According to PBEsol, a neutral missing palladium atom (V_Pd) (next to 2 Fe, 4 Pd and 6 Pt) in Pd5Pt5Fe2 (C2/m, No. 12) (36-atom cell) has an average DOS within approximately ±0.4 eV of the Fermi level of 0.972 states/eV per atom, a DOS spin polarization near EF of -9.32 %, a M_tot per cell of 26.14 μ_B and a max. atomic spin moment ms of 3.267 μ_B.
According to r2SCAN, tin-site aluminum (Al_Sn) in SnPb3Zr5 (P63/mcm, No. 193) (1 in 4) has an average DOS within approximately ±0.4 eV of the Fermi level of 0.586 states/eV per atom.
At the LDA level, a neutral silver-on-selenium antisite (Ag_Se) in Cu2AgSbSe4 (I-42m, No. 121) (32-atom cell) shows an average DOS within approximately ±0.4 eV of the Fermi level of 0.296 states/eV per atom.
At the PBEsol level, nickel-site manganese (Mn_Ni) in GaNi4Sc (F-43m, No. 216) (1 in 16) shows an average DOS within approximately ±0.4 eV of the Fermi level of 0.753 states/eV per atom, a DOS spin polarization near EF of -1.23 %, a M_tot per cell of 3.193 μ_B and a max. atomic spin moment ms of 2.537 μ_B.
According to PBEsol, chromium-site bismuth (Bi_Cr) in L12 Pt3Cr (1 in 8) has an average DOS within approximately ±0.4 eV of the Fermi level of 1.083 states/eV per atom, a DOS spin polarization near EF of 57.44 % and a max. atomic spin moment ms of 2.876 μ_B.
According to GAM, ruthenium-site manganese (Mn_Ru) (13-fold site) in Ru3MoSi2 (P4/mmm, No. 123) (1 in 12) has an average DOS within approximately ±0.4 eV of the Fermi level of 0.523 states/eV per atom.
According to OFR2, ordered Ta0.5Nb0.5Pt7 (P4/mmm, No. 123) has an average DOS within approximately ±0.4 eV of the Fermi level of 0.881 states/eV per atom.
At the HISS level, NiYSi (I41md, No. 109) shows an average DOS within approximately ±0.4 eV of the Fermi level of 0.458 states/eV per atom.
According to PBEsol, a neutral Ta vacancy (site 2 of 7) in Ta13Nb3 (Amm2) (32-atom cell) (remark: doubtful) has an average DOS within approximately ±0.4 eV of the Fermi level of 1.218 states/eV per atom.
According to HSE06, indium-site aluminum (Al_In) in In3Sc10Te3 (P-62m, No. 189) (1 in 6) has an average DOS within approximately ±0.4 eV of the Fermi level of 0.583 states/eV per atom.
At the SCAN+rVV10 level, a neutral missing germanium atom (V_Ge) (next to 2 C) in Ge2C (P21, No. 4) (24-atom cell) shows an average DOS within approximately ±0.4 eV of the Fermi level of 0.191 states/eV per atom.
At the PBEsol level, Hf4N5 (I4/m, No. 87) shows an average DOS within approximately ±0.4 eV of the Fermi level of 0.178 states/eV per atom.
At the r2SCAN level, ruthenium-site manganese (Mn_Ru) (14-fold site) in Al4NiPtRu2 (P4mm, No. 99) (1 in 8) (remark: doubtful) shows an average DOS within approximately ±0.4 eV of the Fermi level of 0.342 states/eV per atom and a M_tot per cell of 3.62 μ_B.
At the optB88-vdW level, Cd substituting for Ga in SrCuGa2Al (I-4m2) (1 in 10) shows an average DOS within approximately ±0.4 eV of the Fermi level of 0.368 states/eV per atom.
At the r2SCAN level, Y8Ge5Te (I-4) shows an average DOS within approximately ±0.4 eV of the Fermi level of 0.664 states/eV per atom.
According to r2SCAN+rVV10, Ti5C4O (R-3m, No. 166) has an average DOS within approximately ±0.4 eV of the Fermi level of 0.361 states/eV per atom.
At the r2SCAN+rVV10 level, a neutral missing manganese atom (V_Mn) in MnNbAs (P-62m, No. 189) (27-atom cell) (remark: not the ground state) shows an average DOS within approximately ±0.4 eV of the Fermi level of 0.639 states/eV per atom, a DOS spin polarization near EF of 4.21 %, a M_tot per cell of 27.13 μ_B and a max. atomic spin moment ms of 3.492 μ_B.
According to MS2, Al2MoTi2 (P-1, No. 2) has an average DOS within approximately ±0.4 eV of the Fermi level of 0.703 states/eV per atom.
According to vdW-DF2, Pt2AuZn (P4/mmm) has an average DOS within approximately ±0.4 eV of the Fermi level of 0.383 states/eV per atom.
According to r2SCAN+D3(BJ), GaAg3Y4 (R-3m, No. 166) has an average DOS within approximately ±0.4 eV of the Fermi level of 0.705 states/eV per atom.
According to HSE06, GaRh3Y2Ge4 (P-4m2, No. 115) has an average DOS within approximately ±0.4 eV of the Fermi level of 0.368 states/eV per atom.
According to HSE06, V3Ti5C2N2 (Cm, No. 8) has an average DOS within approximately ±0.4 eV of the Fermi level of 0.398 states/eV per atom.
According to r2SCAN+SOC, SnPt6Mg (P4/mmm, No. 123) has an average DOS within approximately ±0.4 eV of the Fermi level of 0.602 states/eV per atom.
According to HISS, La3Pt3Ge (P-1) has an average DOS within approximately ±0.4 eV of the Fermi level of 0.585 states/eV per atom.